Formula; Space group; Case; Functional; Remark; Result
IrCoCu2Al6; No. 156; -; HSE; -; calculated band-gap energy 0.00 eV
Zr3Ti3Pb2; No. 187; -; MACE-MPA-0 (machine-learned potential); -; enthalpy of formation -0.08 eV per atom
Ti3Mo2C2N3; No. 160; at 8 GPa; r²SCAN; -; "a 2.996 Å; c lattice constant 37.49 Å; ρ_calc 6.865 g/cm3; average nearest-neighbour interatomic distance 2.106 Å; shortest Mo–neighbor distance in the first coordination shell 2.114 Å; longest Mo–X distance (X = first-shell neighbor) 2.235 Å"
Ce2PtRh5B2; No. 139; -; GGA-PBEsol; -; enthalpy of formation -0.72 eV per atom
YGa5AlN7; R3m; -; SevenNet-l3i5 (machine-learned potential); -; enthalpy of formation -0.35 eV per atom
Cu2AuTe6; No. 162; on the lattice of Pd2AuTe6; HSE; -; calculated band-gap energy 0.00 eV
Cd3Zn2Se2Te3; R3m; +4.5% shear strain between [1-100] and [0001]; r²SCAN; -; "hole effective mass (harmonic mean over directions) 0.290 m₀; E_strained − E_unstrained 2.850 meV/atom; shear stress σ_s 0.674 GPa"
Zr4MoN4; No. 87; -; r²SCAN; -; average DOS within approximately ±0.2 eV of the Fermi level 0.204 states/eV per atom
Zr4SiC5; No. 160; -; r²SCAN+rVV10; -; "ρ_calc 4.971 g/cm3; average nearest-neighbour interatomic distance 2.036 Å; a 3.421 Å; c lattice constant 44.79 Å; mean first-shell distance ⟨R⟩ for the Zr site 2.195 Å"
Zr3Ta5N8; No. 38; -; r²SCAN; -; "average DOS within approximately ±0.4 eV of the Fermi level 0.329 states/eV per atom; Voigt–Reuss–Hill shear modulus 190.0 GPa; isotropic Young's modulus in the Voigt–Reuss–Hill (VRH) scheme 474.8 GPa; VRH Poisson's ratio 0.250; longitudinal wave velocity of the polycrystalline aggregate 6.862 km/s; transverse wave speed c_T in a polycrystalline solid 3.963 km/s"
ZrNbAg12Sb2; I4/mmm; -; HSE; -; enthalpy of formation 0.20 eV per atom
lead(II,IV) oxide; No. 55; +1% uniaxial strain along [100], other dimensions held; r²SCAN+rVV10; -; m_e* 0.53 m₀
Ga2AlPS3; Cm; -; r²SCAN; doubtful; hole effective mass (harmonic mean over directions) 0.843 m₀
MgNb5O12; C2; -; r²SCAN; -; average DOS within approximately ±0.4 eV of the Fermi level 0.272 states/eV per atom
ZrTiFe2Ir2Ga2; No. 82; -; r²SCAN; -; "ρ_calc 11.39 g/cm3; average nearest-neighbour interatomic distance 2.599 Å; a 6.088 Å; c lattice constant 12.19 Å"
Ru2CoAl; No. 123; -; r²SCAN; -; "elastic stiffness constant C12 115.2 GPa; elastic stiffness constant C13 170.7 GPa; elastic stiffness constant C33 341.7 GPa; elastic stiffness constant C44 153.3 GPa; maximum site-projected spin moment 2.065 Bohr magnetons; VRH Poisson's ratio 0.275"
AgNCO; No. 160; -; GGA-PBEsol; -; m_e* 0.71 m₀
LaScGeN2O2; No. 156; -; HSE; -; calculated band-gap energy 2.63 eV
MgZnGa2Al2O8; No. 44; -1% biaxial strain in the (001) plane; HSE; -; calculated band-gap energy 5.49 eV
YSc3Ru6Ni2; No. 160; -; SOGGA11; -; average DOS within approximately ±0.4 eV of the Fermi level 0.896 states/eV per atom
C6At6; No. 14; -; LDA; -; average volume per atom 25.5 Å3/atom
UMo6S8; No. 148; -; GGA-PBEsol; -; magnetic moment per atom 0.13 μB per atom
LiAgIn2Se4; No. 82; +2% biaxial strain in the (100) plane; r²SCAN; -; average volume per atom 27.5 Å3/atom
Hf4FeZn3; No. 123; no spin; HSE12s; -; "average DOS within approximately ±0.4 eV of the Fermi level 0.281 states/eV per atom; energy difference E − E(FM start) 1031 meV per Fe atom"
NbSn3S2Se6; No. 10; -; HSE; -; average DOS within approximately ±0.4 eV of the Fermi level 0.122 states/eV per atom
In4Ga2P3As3; No. 115; -; HSE; doubtful: it includes the strain energy of another functional's geometry; enthalpy of formation -0.37 eV per atom
YCo2NiGa4; R-3m; -1% uniaxial strain along [0001]; r²SCAN+rVV10; -; average volume per atom 14.6 Å3/atom
Tl2CdSiS4; No. 121; -; HSE; -; "calculated direct gap E_g,dir 1.747 eV; hole effective mass (harmonic mean over directions) 0.731 m₀"
C4H3P3; No. 7; -; DD-RSH-CAM; -; calculated direct gap E_g,dir 3.792 eV
vanadium dioxide; No. 205; -; SOGGA11; -; "average DOS within approximately ±0.4 eV of the Fermi level 0.711 states/eV per atom; spin polarization near the Fermi level 93.94 %; maximum site-projected spin moment 1.066 Bohr magnetons"
ScCr2Ge2; No. 139; -; optB88-vdW; -; magnetic moment per atom 0.00 μB per atom
Pb2LiCuS2F2; No. 115; -1.2% biaxial strain in the (001) plane; CHGNet 0.3.0+D3(BJ) (machine-learned potential); -; "E_strained − E_unstrained 0.777 meV/atom; ⟨σ_∥⟩ (tension positive) -0.698 GPa"